| compound | symmetry | method | result |
|---|---|---|---|
| C₁₈H₁₀Br₂N₂O₂S | C2/c, monoclinic | r2SCAN+rVV10 | nearest-neighbour bond length d(C–H) 1.08 angstrom; nearest-neighbour bond length d(C–N) 1.31 angstrom; shortest C–C bond length 1.37 angstrom; nearest-neighbour bond length d(O–S) 1.44 angstrom; nearest-neighbour bond length d(C–Br) 1.90 angstrom |
| Rh₄Ga₃Sn | I4/mmm, tetragonal | r²SCAN | nearest-neighbour bond length d(Rh–Ga) 2.59 angstrom; nearest-neighbour bond length d(Rh–Sn) 2.72 angstrom |
| HfAu₄Al₃ | R3̄m, rhombohedral | r²SCAN | nearest-neighbour bond length d(Au–Al) 2.61 angstrom; nearest-neighbour bond length d(Hf–Au) 2.88 angstrom |
| Ti2VFe3 | P4/mmm | r²SCAN | nearest-neighbour bond length d(V–Fe) 2.54 angstrom; nearest-neighbour bond length d(Ti–Fe) 2.58 angstrom |